PBEsol run on monoclinic KLiMgO2 (space group C2/m), (100) surface, 9.3 Å slab finished: ionization potential = 4.44 eV
PBEsol run on CoAsO4 (space group Imma), (110) surface, 8.0 Å film finished: ionization potential = 6.00 eV
HSE06 run on rhombohedral potassium trifluorostannate(II) (space group R-3), (10-11) surface, 5.3 Å slab finished: ionization potential = 6.01 eV
HSE06 run on trigonal YCu3P2 (space group P-3m1), (11-20) surface, 5.9 Å slab finished: ionization potential = 4.30 eV
PBEsol run on Cd2Hg3STe4 (space group Cm), (010) surface, 4.5 Å film finished: ionization potential = 5.25 eV
SCAN+rVV10 run on RbAg2Cl3, (010) film, about 8 Å thick (on the ordered crystal's own axes), with Au for the outermost Ag finished: ionization potential = 5.26 eV
LDA run on monoclinic InAl3P3As (space group Cm), (010) surface, 6.0 Å slab finished: ionization potential = 5.57 eV
HSEsol run on Ca2PbBr6, Pb(Ca)^0 center in a sheet, 27 atoms per supercell finished: ionization potential = 7.70 eV
HSE06 run on In3Al2PSb4 (space group R3m), (11-20) surface, 4.4 Å film finished: ionization potential = 5.47 eV
HSE12 run on thortveitite-type manganese pyroarsenate, (110) surface, 5.2 Å slab (remark: not the ground state) finished: ionization potential = 7.97 eV
r2SCAN+D3(BJ)-ATM run on MoSSe, sheet (remark: doubtful) finished: ionization potential = 6.22 eV
r2SCAN run on monoclinic SrScCuTe3 (space group P21/m), (010) surface, 10.5 Å slab finished: ionization potential = 4.76 eV